Within DFT (r2SCAN), Co₂Pt₅Ni₃ in C2/m is found to have a lowest ω_opt(Γ) (< 0 if imaginary) of 79.26 1/cm. Within DFT (PBEsol), MnFe₃Ni₂ in C2/m (remark: doubtful) is found to have a lowest ω_opt(Γ) (< 0 if imaginary) of 135.9 1/cm. Within DFT (PBEsol), La₃ZnAl₃Si₂ in P6̄2m is found to have a lowest ω_opt(Γ) (< 0 if imaginary) of 79.53 1/cm. ScInTe₃ in Cmc2₁ was studied in rVV10, where its lowest ω_opt(Γ) (< 0 if imaginary) equals 30.97 1/cm. Within DFT (PBEsol), InMnGaF₆ in P312 is found to have a lowest ω_opt(Γ) (< 0 if imaginary) of 55.22 1/cm. Within DFT (PBEsol), YRuSn₃ in I4mm is found to have a lowest ω_opt(Γ) (< 0 if imaginary) of 61.93 1/cm. Within SevenNet-l3i5 (machine-learned potential), RhSbO₄ in P2₁/c is found to have a lowest ω_opt(Γ) (< 0 if imaginary) of 87.52 1/cm. Within DFT (r2SCAN), RuCo₄Ni₃ in Pmm2 (remark: doubtful) is found to have a lowest ω_opt(Γ) (< 0 if imaginary) of 61.76 1/cm.